First-principles data

crystal; symmetry; system; experimental value; functional; remark; result
monoclinic Nb2Te3; C2/m; -; -; SCAN+rVV10; -; computed band gap 0.00 eV
orthorhombic MoTi2Ge2Si4; C222; -; -; mBEEF; -; density of states within about 0.2 eV of the Fermi level 0.292 states/eV per atom
monoclinic Sn3Rh4As; Pm; palladium dopant on a rhodium site (next to 1 As, 2 Rh and 5 Sn), 1 in 16; -; AM05; -; density of states within about 0.4 eV of the Fermi level 0.413 states/eV per atom
Pt2SSe3; -; 2D form; -; hybrid DFT (HSE06); -; "computed widest gap near the Fermi level 2.040 eV; computed gap between filled and empty levels 2.040 eV"
hexagonal InFe3 (0001) surface; P6_3/mmc; 8.4 Å film; -; DFT (r2SCAN); -; work function 4.53 eV
orthorhombic Sn3Au3K (100) surface; Pmmn; 9.3 Å film; -; hybrid DFT (HSE06); -; computed band gap 0.00 eV
hexagonal Zn6Mg6Ca; P6/mmm; -; -; GAM; -; density of states within about 0.4 eV of the Fermi level 0.306 states/eV per atom
orthorhombic SnZrS4 (110) surface; Imma; 7.7 Å film; -; DFT (r2SCAN); -; ionization energy 6.43 eV
hexagonal ReUB3; P6_3/mmc; hafnium dopant on a uranium site, 1 in 6; -; DFT (PBEsol); -; substitution energy -0.02 eV
monoclinic PdAg2F4 (010) surface; P2_1/c; 13.1 Å film; -; DFT (PBEsol); -; "mean distance to the nearest neighbour 2.072 Å; distance between the film's outermost nuclei 12.41 Å; shortest distance between two atoms 1.959 Å"
TiAl2; I41/amd; Zn substituting for Ti, 1 in 8; -; optB88-vdW; -; density of states within about 0.4 eV of the Fermi level 0.470 states/eV per atom
monoclinic VHf2S4Se2; C2/m; 2D form, 1 layer; -; r²SCAN+rVV10; doubtful: it includes the strain energy of another functional's geometry; formation energy -1.40 eV/atom
Ta2W; Cmcm; -; -; HISS; -; density of states within about 0.2 eV of the Fermi level 0.652 states/eV per atom
rhombohedral LuOBr; R-3m; 2D form, 1 layer; -; DFT-LDA; -; ionization energy 7.28 eV
monoclinic Al4Cu4S4Te3Se; Pm; -; -; DFT (r2SCAN); -; "hole mass (harmonic mean over directions) 0.427 m_e; energy of mixing from CuAlSTe and CuAlSSe in the Ama2 structure -1.406 meV/atom"
roquesite (InCuS2); -; gallium dopant on an indium site, 25% Ga; undoped InCuS2 (chalcopyrite, I-42d): band gap 1.54 eV (298 K); hybrid DFT (HSE06); -; "computed widest gap near the Fermi level 1.472 eV; computed gap between filled and empty levels 1.472 eV"
monoclinic CoRh4 (001) surface; C2/m; 5.6 Å film; -; DFT (PBEsol); -; work function 5.02 eV
rhombohedral In3Sc2N5; R3m; neutral vacancy on the indium sublattice (site 1 of 3), 30-atom cell, from the pure elements; -; hybrid DFT (HSE06); doubtful: it includes the strain energy of another functional's geometry; formation energy 6.27 eV
monoclinic V6B3C; C2/m; -; -; MACE-MPA-0 (machine-learned potential); -; formation energy -0.50 eV/atom
trigonal Pd2LaMgGe2 (10-10) surface; P-3m1; 11.2 Å film; -; DFT (r2SCAN); -; computed band gap 0.00 eV
tetragonal In5N2P2Sb; I-4m2; -; -; PET-OMAD-S (machine-learned potential); -; lowest optical phonon at the zone centre (negative if imaginary) 35.54 cm⁻¹
rhombohedral GaInP2 (11-20) surface; R-3m; 9.9 Å film; -; DFT (PBEsol); -; surface energy 0.73 J/m2
tetragonal Ga4InSb5 (100) surface; I-4; 4.9 Å film; -; DFT (r2SCAN); -; electron affinity 4.33 eV
trigonal Rb2FrBr3 (10-10) surface; P-3m1; 12.8 Å film; -; DFT (r2SCAN); -; computed smallest direct gap 3.509 eV